## Ti2Ni6B (space group No. 225)
PET-OMat-S (machine-learned potential) results
lowest optical phonon at the zone centre (negative if imaginary): 101.5 cm⁻¹

## CoPt2Cu5 (space group I4/mmm)
EAM (force field) results
lowest optical phonon at the zone centre (negative if imaginary): 88.69 cm⁻¹

## Cd3HgS2Se2 (space group No. 166)
MACE-MPA-0 (machine-learned potential) results
lowest optical phonon at the zone centre (negative if imaginary): -38.22 cm⁻¹

## Sn3ZrO (space group Pm-3m)
MACE-MPA-0 (machine-learned potential) results
lowest optical phonon at the zone centre (negative if imaginary): 78.12 cm⁻¹

## Li8WSe3O16 (space group P2)
PET-OMat-S (machine-learned potential) results
lowest optical phonon at the zone centre (negative if imaginary): 80.15 cm⁻¹

## Au6In2Sn (space group No. 12)
PBEsol results
lowest optical phonon at the zone centre (negative if imaginary): 14.44 cm⁻¹

## PtCo3Ni (space group No. 160)
EAM (force field) results
lowest optical phonon at the zone centre (negative if imaginary): 56.52 cm⁻¹

## Fe5Co2Sn (space group I4/mmm)
MACE-MPA-0 (machine-learned potential) results
remark: doubtful: it relaxed to a cell whose proportions differ from the given one's by over 8%
lowest optical phonon at the zone centre (negative if imaginary): 104.8 cm⁻¹

## Lu4NO3 (space group No. 221)
HSE06 results
lowest optical phonon at the zone centre (negative if imaginary): 118.4 cm⁻¹

## CdSbI (space group P21/m)
SevenNet-0+D3(BJ) (machine-learned potential) results
remark: doubtful
lowest optical phonon at the zone centre (negative if imaginary): 19.36 cm⁻¹

## C9H7As3 (space group P-1), at 1 GPa
rVV10 results
lowest optical phonon at the zone centre (negative if imaginary): 29.60 cm⁻¹

## C28H12F4N4O2S2 (space group P-1), at 3 GPa
rVV10 results
lowest optical phonon at the zone centre (negative if imaginary): 58.49 cm⁻¹

## Mn5Pt4Au (space group No. 123)
PBEsol results
remark: not the ground state
lowest optical phonon at the zone centre (negative if imaginary): 45.28 cm⁻¹

## C10H2I2O2S2 (space group No. 14), P = 6 GPa
r2SCAN+D3(BJ) results
lowest optical phonon at the zone centre (negative if imaginary): 13.10 cm⁻¹

## Ni8AgAu (space group No. 10)
SevenNet-0 (machine-learned potential) results
lowest optical phonon at the zone centre (negative if imaginary): 18.06 cm⁻¹

## Co7Ni3 (space group No. 12)
PBEsol results
lowest optical phonon at the zone centre (negative if imaginary): 136.9 cm⁻¹